[BEEF-vdW] WFr2Br6 (Fm-3m, #225), (111) face, 12.3 Å thick film: density of electronic states g(E) within roughly 0.2 eV on either side of the Fermi level = 1.658 states/eV per atom
[r²SCAN] Zn4Pt5W (P4/mmm, #123), (110) face, 7.9 Å thick film: density of electronic states g(E) within roughly 0.2 eV on either side of the Fermi level = 0.452 states/eV per atom
[SOGGA11] Pb3Zr5Te (P63/mcm, #193), Ta substitutional on Zr (8-fold site), substitution level 1/20: density of electronic states g(E) within roughly 0.4 eV on either side of the Fermi level = 0.557 states/eV per atom
[MACE-MPA-0 (machine-learned potential)] TaMn2Co3 (Cmmm): VRH shear modulus G = 73.48 GPa, Hill-averaged Young's modulus = 195.1 GPa, Poisson's ratio ν_H in the Hill approximation = 0.328, longitudinal sound velocity v_l (polycrystalline) = 5.331 km/s, polycrystalline transverse sound velocity = 2.699 km/s, Debye temperature from elastic constants = 384.8 K
[TM] Bi3Pd2Sr2, (100) film, thickness ≈ 11 Å, indices referred to the ordered cell, P substituted for the outermost Bi (remark: doubtful): workfunction = 2.93 eV
[HSE06] TlFrCl3 (Fm-3m, #225), (110) face, 7.8 Å thick film: ionisation energy = 7.05 eV
[rMS-RPBEl] NdGdO2 (R-3m, #166): density of electronic states g(E) within roughly 0.4 eV on either side of the Fermi level = 0.715 states/eV per atom, electron spin polarization in an energy window around E_F = 38.39 %, maximum local spin moment = 6.850 μB
[HSE06] MnAuZn2 (I-4m2): calculated electronic band gap = 0.00 eV
[r²SCAN] IrCuAl2 (Cmme), (110) surface, 4.3 Å film: density of electronic states g(E) within roughly 0.2 eV on either side of the Fermi level = 0.547 states/eV per atom
[HSE06] NiAl12 (Im-3), (001) surface, 7.5 Å film (remark: doubtful: it includes the strain energy of another functional's geometry): surface energy = 0.95 J/m2
[PBEsol] WNbSi2C4 (P3m1, #156): cell volume per atom = 11.7 Å³ per atom
[r²SCAN] In2Al6As3Sb5 (R3m), Si substituting for Sb (site 5 of 5), 1 in 15: lattice parameter along the a axis = 4.282 angstrom, unit cell dimension c = 84.58 angstrom, average nearest-neighbor distance at the 4-coordinate dopant site = 2.451 angstrom, volumetric strain based on volume per atom = -1.090 %
[HSE06] Ag2CaS2 (P-3m1, #164), (10-11) face, 9.5 Å thick film: nearest-neighbor distance averaged over all atoms = 2.616 angstrom, separation of the film's two opposite outermost atomic planes = 7.311 angstrom, shortest interatomic distance = 2.557 angstrom
[r²SCAN] VCr4Te8 (P-3m1, #164), Bi substitutional on Te (3-fold site), substitution level 1/16: ΔE_sub = 1.45 eV
[HSE06] Ni2Pt4Fe3 (C2/m, #12), (100) face, 15.7 Å thick film (remark: doubtful: it includes the strain energy of another functional's geometry): surface energy = 1.91 J/m2
[r2SCAN+D3(BJ)+SOC] Sb2AsS2 (C2/m, #12), sheet, 1-layer-thick film: calculated E_g (direct) = 1.355 eV